Computed values

With B3LYP-D4/C-PCM, we obtain for the first transition state in the aqueous cleavage of the Hf-O bond of Hf(OH)3-OAl(OH)2(H2O) (a cluster model of doped or mixed HfO2) by H2O2 (keeping its O-O bond) (3 further explicit waters, etchant at 1 mol/L, a path on which the metal first binds the new group; at this point: Hf-O forms) a Hf-O distance (forming bond) of 3.028 Å.
With B3LYP-D4/C-PCM, we obtain for the fourth transition state in the aqueous cleavage of the Hf-O bond of Hf(OH)3-OHf(OH)3 (a cluster model of HfO2) by H2O2 (keeping its O-O bond) (3 further explicit waters, etchant at 1 mol/L, a path on which the metal first binds the new group; at this point: Hf-O breaks) a Hf-O distance (bond to the leaving group) of 3.179 Å and a magnitude of the imaginary frequency of 98 cm-1.
With B3LYP-D4/C-PCM, we obtain for the third transition state in the aqueous cleavage of the Hf-O bond of Hf(OH)3-OHf(OH)3 (a cluster model of HfO2) by HF2⁻ (4 further explicit waters, etchant at 1 mol/L, a path on which the metal first binds the new group; at this point: Hf-O breaks) a Hf-O distance (bond to the leaving group) of 2.940 Å and a magnitude of the imaginary frequency of 101 cm-1.